DFT results

We ran MACE-MPA-0 (machine-learned potential) on TaV2Co5 in I4/mmm and found that its formation enthalpy is -0.16 eV per atom.
When a 2D form of NbWS2Se2 in C2/m (1 monolayer) is calculated with r2SCAN+D3(BJ), the formation enthalpy is -0.87 eV per atom.
When TiCrP in P-62m is calculated with r²SCAN, the formation enthalpy is -0.94 eV per atom.
We ran HSE06 on Zn2SnO4 in Cmmm and found that its formation enthalpy is -1.58 eV per atom.
When Fe15GaGe4 in P4/mmm is calculated with r²SCAN, the formation enthalpy is -0.09 eV per atom.
As measured, Ba2SiO4 (Pnma) has a formation enthalpy of -549.03 kcal/mol (298 K). When orthorhombic Ba2SiO4 in Pnma is calculated with WC (remark: doubtful: it includes the strain energy of another functional's geometry), the formation enthalpy is -3.02 eV per atom.
We ran PET-OMAD-S (machine-learned potential) on LiCuAg2Cl4 in I-42m and found that its formation enthalpy is -0.76 eV per atom.
When BiSb2As5Te6 in Pm is calculated with PBEsol, the formation enthalpy is -0.02 eV per atom.
We ran MACE-MPA-0+D3(BJ) (machine-learned potential) on Ca2LaInS4 in P2/m and found that its formation enthalpy is -1.84 eV per atom.
When MgAu6Zn5 in Immm is calculated with BEEF-vdW (remark: doubtful: it includes the strain energy of another functional's geometry), the formation enthalpy is -0.23 eV per atom.
We ran PBEsol on Nb2V3Al in P63/mmc and found that its formation enthalpy is -0.14 eV per atom.
We ran OFR2 on Zr2TiPt9 in P-3m1 (remark: doubtful: it includes the strain energy of another functional's geometry) and found that its formation enthalpy is -0.99 eV per atom.
We ran PET-MAD-S 1.6 (machine-learned potential) on Zr4AlC2Sb in P-6m2 and found that its formation enthalpy is -0.88 eV per atom.
When BaCoSi in P4/nmm is calculated with HSE06 (remark: doubtful: it includes the strain energy of another functional's geometry), the formation enthalpy is -0.29 eV per atom.
We ran TM on Hf3NbRh12 in Im-3m (remark: doubtful: it includes the strain energy of another functional's geometry) and found that its formation enthalpy is -0.70 eV per atom.
We ran PBEsol on RuIr2NiAl4 in P4mm and found that its formation enthalpy is -0.82 eV per atom.
We ran HSE06 on ordered IrRhZnAl0.5In0.5 in P-42m and found that its formation enthalpy is -0.64 eV per atom.
We ran revTPSS on CoPdNi2Si4 in Pm (remark: doubtful: it includes the strain energy of another functional's geometry) and found that its formation enthalpy is -0.58 eV per atom.
We ran r2SCAN+D3(BJ)-ATM on La3CuSiS7 in P63 (remark: doubtful: it includes the strain energy of another functional's geometry) and found that its formation enthalpy is -1.99 eV per atom.
When Hf2Se in P63/mmc is calculated with PET-OMat-S (machine-learned potential), the formation enthalpy is -0.80 eV per atom.
We ran PBEsol on TiRh2 in Pnma and found that its formation enthalpy is -0.73 eV per atom.
When Ta2WMn in P4/mmm is calculated with r²SCAN, the formation enthalpy is -0.06 eV per atom.
When Al5AsTe3Se in Imm2 is calculated with PET-OMAD-S (machine-learned potential), the formation enthalpy is -0.28 eV per atom.
When SnTe2 in Pa-3 is calculated with vdW-DF3-opt2 (remark: doubtful: it includes the strain energy of another functional's geometry), the formation enthalpy is -0.11 eV per atom.